{"formula": "amorphous InGaZnO4 (cooled at 3 K/ps)", "case": "O atom (bonded to 2 In, 1 Ga and 1 Zn; 2.87 Å from the defect) (the lower in coupling of 2 such) at an O vacancy holding one H (charge +1; as H on metal; the missing O was bonded to 2 In and 1 Ga; nearest metals Ga at 1.9 Å, In at 2.0 Å, In at 2.4 Å, Ga at 3.3 Å and Zn at 3.4 Å)", "xc": "HSE06 on r2SCAN geometries", "remark": "such values missed their lab check; a learned potential made the glass; the sign means little, as η is near 1", "electric quadrupole coupling constant C_Q of the O-17 nucleus [MHz]": -2.69}